| formula | symmetry | case | theory | volume [Å³/atom] |
|---|---|---|---|---|
| tetragonal intermetallic ZrCuGa₂ | P4/nmm | - | r2SCAN | 16.5 |
| Ta₂AlC MAX phase | P6₃/mmc | - | r2SCAN | 14.3 |
| cubic intermetallic VRe | Pm-3m | - | r2SCAN | 13.8 |
| tetragonal strontium aluminum sulfide (Sr₃Al₂S₆) | I4/mmm | - | vdW-DF-cx | 23.2 |
| Mg2Pb2SnS5 | R3m | -1.2% uniaxial strain along [0001] | HISS | 22.3 |
| triclinic MgGaAlSeS₂Te | P1 | (001) plane strained biaxially by +1.6% | PET-OMat-S+D3(BJ) (machine-learned potential) | 24.9 |
| Ga2S2Te | I41md | - | WC | 25.4 |
| trigonal intermetallic BaInBi | P3m1 | - | LDA | 34.8 |